Computed values

Formula & System & Theory & Remark & Result \\
\hline
isolated Cu⁰–Hf⁰ atom pair & lowest-energy state found, zero impact parameter, as a function of c.m. collision energy & scalar-relativistic MP2 & not checked against measurements & distance of closest approach (at 300 eV) 0.853 Å \\
isolated K⁰–I⁰ atom pair & lowest-energy state found, zero impact parameter, as a function of c.m. collision energy & scalar-relativistic PBE0 & not checked against measurements & distance of closest approach (at 1000 eV) 0.605 Å; distance of closest approach (at 3000 eV) 0.4109 Å \\
isolated K⁰–Ru⁰ atom pair & lowest-energy state found, zero impact parameter, as a function of c.m. collision energy & scalar-relativistic LDA & not checked against measurements & distance of closest approach (at 1000 eV) 0.569 Å; distance of closest approach (at 3000 eV) 0.3899 Å \\
isolated N⁰–La⁰ atom pair & lowest-energy state found, zero impact parameter, as a function of c.m. collision energy & scalar-relativistic r2SCAN & not checked against measurements; r2SCAN's free La atom has a configuration that isn't the lowest in CCSD(T) & distance of closest approach (at 1 eV) 1.366 Å; distance of closest approach (at 3 eV) 1.331 Å; distance of closest approach (at 10 eV) 1.242 Å; distance of closest approach (at 30 eV) 1.105 Å; distance of closest approach (at 100 eV) 0.901 Å \\
isolated As⁰–Zr⁰ atom pair & lowest-energy state found, zero impact parameter, as a function of c.m. collision energy & scalar-relativistic CCSD(T) & not checked against measurements & distance of closest approach (at 1000 eV) 0.619 Å; distance of closest approach (at 3000 eV) 0.440 Å \\
isolated K⁰–Kr⁰ atom pair & lowest-energy state found, zero impact parameter, as a function of c.m. collision energy & scalar-relativistic LDA & not checked against measurements & distance of closest approach (at 1 eV) 2.422 Å; distance of closest approach (at 3 eV) 2.133 Å; distance of closest approach (at 10 eV) 1.788 Å; distance of closest approach (at 30 eV) 1.448 Å; distance of closest approach (at 100 eV) 1.081 Å; distance of closest approach (at 300 eV) 0.800 Å \\
isolated I⁰–Ir⁰ atom pair & lowest-energy state found, zero impact parameter, as a function of c.m. collision energy & scalar-relativistic MP2 & not checked against measurements & distance of closest approach (at 300 eV) 1.020 Å; distance of closest approach (at 1000 eV) 0.765 Å; distance of closest approach (at 3000 eV) 0.564 Å \\
an isolated pair of neutral Mn and As atoms & lowest electronic state found, head-on collision, by centre-of-mass energy & scalar-relativistic ωB97M-V & not checked against measurements & distance of closest approach (at 1000 eV) 0.544 Å; distance of closest approach (at 3000 eV) 0.3841 Å \\
isolated C⁰–Kr⁰ atom pair & lowest-energy state found, zero impact parameter, as a function of c.m. collision energy & scalar-relativistic CCSD(T) & not checked against measurements & distance of closest approach (at 1000 eV) 0.3863 Å; distance of closest approach (at 3000 eV) 0.2378 Å \\
isolated Be⁰–Tl⁰ atom pair & lowest-energy state found, zero impact parameter, as a function of c.m. collision energy & scalar-relativistic CCSD(T) & not checked against measurements & distance of closest approach (at 1000 eV) 0.4038 Å \\
an isolated pair of neutral F and La atoms & lowest electronic state found, head-on collision, by centre-of-mass energy & scalar-relativistic LDA & not checked against measurements & distance of closest approach (at 1 eV) 1.414 Å; distance of closest approach (at 3 eV) 1.375 Å; distance of closest approach (at 10 eV) 1.277 Å; distance of closest approach (at 30 eV) 1.125 Å; distance of closest approach (at 100 eV) 0.921 Å; distance of closest approach (at 300 eV) 0.718 Å \\
isolated O⁰–In⁰ atom pair & lowest-energy state found, zero impact parameter, as a function of c.m. collision energy & scalar-relativistic MP2 & not checked against measurements & distance of closest approach (at 1 eV) 1.469 Å; distance of closest approach (at 3 eV) 1.417 Å; distance of closest approach (at 10 eV) 1.300 Å; distance of closest approach (at 30 eV) 1.131 Å; distance of closest approach (at 100 eV) 0.892 Å; distance of closest approach (at 300 eV) 0.671 Å \\
isolated Be⁰–Kr⁰ atom pair & lowest-energy state found, zero impact parameter, as a function of c.m. collision energy & scalar-relativistic LDA & not checked against measurements & distance of closest approach (at 1000 eV) 0.3331 Å; distance of closest approach (at 3000 eV) 0.1956 Å \\
an isolated pair of neutral P and I atoms & lowest electronic state found, head-on collision, by centre-of-mass energy & scalar-relativistic PBE0 & not checked against measurements & distance of closest approach (at 1000 eV) 0.573 Å; distance of closest approach (at 3000 eV) 0.3843 Å \\
isolated Na⁰–Rh⁰ atom pair & lowest-energy state found, zero impact parameter, as a function of c.m. collision energy & scalar-relativistic CCSD(T) & not checked against measurements & distance of closest approach (at 1000 eV) 0.4947 Å; distance of closest approach (at 3000 eV) 0.3266 Å \\
an isolated pair of neutral Ne and Ga atoms & lowest electronic state found, head-on collision, by centre-of-mass energy & scalar-relativistic PBE0 & not checked against measurements & distance of closest approach (at 1 eV) 1.957 Å; distance of closest approach (at 3 eV) 1.641 Å; distance of closest approach (at 10 eV) 1.337 Å; distance of closest approach (at 30 eV) 1.098 Å; distance of closest approach (at 100 eV) 0.859 Å; distance of closest approach (at 300 eV) 0.633 Å \\
isolated Mg⁰–Tc⁰ atom pair & lowest-energy state found, zero impact parameter, as a function of c.m. collision energy & scalar-relativistic Hartree-Fock & not checked against measurements & distance of closest approach (at 3000 eV) 0.3325 Å \\
isolated Cs⁰–La⁰ atom pair & lowest-energy state found, zero impact parameter, as a function of c.m. collision energy & scalar-relativistic Hartree-Fock & not checked against measurements & distance of closest approach (at 1000 eV) 0.757 Å; distance of closest approach (at 3000 eV) 0.540 Å \\
isolated Mo⁰–Cs⁰ atom pair & lowest-energy state found, zero impact parameter, as a function of c.m. collision energy & scalar-relativistic r2SCAN & not checked against measurements & distance of closest approach (at 1000 eV) 0.714 Å; distance of closest approach (at 3000 eV) 0.512 Å \\
isolated Be⁰–Os⁰ atom pair & lowest-energy state found, zero impact parameter, as a function of c.m. collision energy & scalar-relativistic LDA & not checked against measurements; lacks spin-orbit coupling, which matters here & distance of closest approach (at 1 eV) 1.439 Å; distance of closest approach (at 3 eV) 1.372 Å; distance of closest approach (at 10 eV) 1.222 Å; distance of closest approach (at 30 eV) 1.016 Å; distance of closest approach (at 100 eV) 0.782 Å \\
isolated K⁰–W⁰ atom pair & lowest-energy state found, zero impact parameter, as a function of c.m. collision energy & scalar-relativistic Hartree-Fock & not checked against measurements & distance of closest approach (at 300 eV) 0.847 Å; distance of closest approach (at 1000 eV) 0.607 Å; distance of closest approach (at 3000 eV) 0.430 Å \\
isolated Cl⁰–Zr⁰ atom pair & lowest-energy state found, zero impact parameter, as a function of c.m. collision energy & scalar-relativistic CCSD(T) & not checked against measurements & distance of closest approach (at 10 eV) 1.537 Å; distance of closest approach (at 30 eV) 1.330 Å; distance of closest approach (at 100 eV) 1.050 Å; distance of closest approach (at 300 eV) 0.796 Å; distance of closest approach (at 1000 eV) 0.541 Å; distance of closest approach (at 3000 eV) 0.3695 Å \\
an isolated pair of neutral He and Rh atoms & lowest electronic state found, head-on collision, by centre-of-mass energy & scalar-relativistic MP2 & not checked against measurements & distance of closest approach (at 3000 eV) 0.1519 Å \\
an isolated pair of neutral Ti and Ge atoms & lowest electronic state found, head-on collision, by centre-of-mass energy & scalar-relativistic PBE0 & not checked against measurements & distance of closest approach (at 1 eV) 1.810 Å; distance of closest approach (at 3 eV) 1.699 Å; distance of closest approach (at 10 eV) 1.507 Å; distance of closest approach (at 30 eV) 1.272 Å; distance of closest approach (at 100 eV) 1.004 Å; distance of closest approach (at 300 eV) 0.757 Å \\